## decomposition SiHCH3* → SiCH3* + H* over Si-terminated IrSi(011), indexed with b < a < c
rev-vdW-DF2 results
remark: this method missed its lab check; the saddle has no imaginary mode on a rigid slab
forward barrier E_a,fwd, referenced to the adsorbed reactant: 0.45 eV

## PtAg3 in Pm-3m, #221, (110) single crystal, in-plane transport perpendicular to [001], fully diffuse surface scattering (p = 0)
r2SCAN + a Boltzmann size-effect model results
remark: not checked against measurements; its bulk resistivity comes from a calculation that missed its lab check
resistivity at 295 K for a film thickness of 5 nm: 15.8 μΩ·cm
resistivity at 295 K for a film thickness of 10 nm: 9.37 μΩ·cm
resistivity at 295 K for a film thickness of 20 nm: 5.96 μΩ·cm

## cation-anion co-doped m-Hf0.5Zr0.5O2 (P21/c), Ga on 3.12% of cation sites, F on 1.56% of anion sites, zero stress, one Zr16Hf15GaO63F special quasirandom structure (SQS)
r2SCAN meta-GGA results
remark: not checked against measurements
energy above the polar orthorhombic phase (Pca2_1): -55.2 meV per formula unit

## SiClN(CH3)2 adsorbed on the Si/Ti-terminated Ti5Si3(0001) surface
RPBE//rev-vdW-DF2 results
remark: the same calculation in rev-vdW-DF2 missed its lab check; the program warned about an electronic state; some starts fell apart, so it may be short-lived
formation energy relative to CH4(g), NH3(g), SiH4(g), HCl(g) and H2(g): 0.04 eV

## interstitially incorporated O2 molecule in amorphous gallium-zinc oxide (Ga:Zn molar ratio of 1:1), site by a void, relaxed structure for q = 0: triplet O2, zero metal coordination on each O
r2SCAN meta-GGA results
remark: a learned potential made the glass; not checked against measurements, and a related check on crystals missed; one site in one model
U_eff: 0.11 eV

## NH2/H-terminated Si(100)-(2×1) (one of each per dimer, all NH2 on the same side of the dimer row), reaction N-H* + AlMe3 → N-AlMe2* + CH4 (first ligand exchange), periodic cell with a 1.18 nm² cross section
HSE06-D3(BJ)//r2SCAN+rVV10 with a CCSD(T) cluster correction results
remark: not checked against measurements
energy of adsorption of the unreacted species (exothermic taken as negative): -1.43 eV
ΔE from infinitely separated reactants to infinitely separated products: -1.35 eV
ΔE_rxn from separated reactants to products still adsorbed on the surface: -1.55 eV
ΔE_des (gaseous product): 0.19 eV

## SiH2F* → SiHF* + H* on the Mo/Si-terminated (110) surface of tetragonal MoSi2
RPBE//rev-vdW-DF2 results
forward barrier E_a,fwd, referenced to the adsorbed reactant: 0.36 eV

## gaseous 1-ethylcyclopentadiene (EtCpH), C atom (bonded to H and 2 C; C-C 1.35 to 1.50 Å), isolated gas-phase molecule
r2SCAN ΔSCF on r2SCAN+rVV10 geometries results
C 1s core ionization energy (vacuum-level reference, calibrated using one measured peak): 289.66 eV
ΔE_B(C 1s) relative to C bound to 4 H in CH4(g): -1.18 eV
initial-state contribution to the C 1s core-level shift relative to C bonded to 4 H in gas-phase CH4: 0.33 eV
final-state relaxation contribution to the C 1s chemical shift from carbon bonded to 4 hydrogen atoms in the free CH4 molecule: -1.51 eV

## amorphous In-Ga-Zn oxide (In:Ga:Zn = 10:1:1), O atom (bonded to 2 In, 1 Ga and 1 Zn; 2.52 Å from the defect) at interstitial H (charge -1; as a hydroxyl; nearest metals Zn at 2.3 Å, Ga at 2.4 Å, In at 2.6 Å, In at 2.6 Å and In at 2.9 Å)
r2SCAN meta-GGA results
remark: such values missed their lab check; a learned potential made the glass; it may ionize in a larger cell; metals trap two of the electrons, and in HSE06 such forms are almost never as stable as charge +1; includes a lasting rearrangement of the glass
¹⁷O C_Q: 3.53 MHz
quadrupolar asymmetry: 0.47

## an adlayer of dmbd on Al-terminated RuAl(100), 1.61 nm² cell, dmbd: 2,3-dimethylbutadiene
optB88-vdW//rev-vdW-DF2 results
remark: not checked against measurements; at best metastable in rev-vdW-DF2; a forced packing, past saturation
average adsorption energy per adsorbate at a coverage of 5.0 nm⁻² (negative if bound): 0.47 eV

## non-crystalline Ga-Zn oxide of metal composition Ga:Zn = 5:1, O atom (bonded to 4 Ga at 1.89 to 2.11 Å), defect-free, melt-quenched sample 2
r2SCAN with semicore states results
remark: such values missed their lab check; a learned potential made the glass
¹⁷O C_Q: 2.78 MHz

## Mo(110) with adsorbed Mo(CO)2
r2SCAN+rVV10//rev-vdW-DF2 results
remark: the same calculation in rev-vdW-DF2 missed its lab check
formation energy (reference phases: Mo(s), CH4(g), H2O(g), H2(g)): 2.27 eV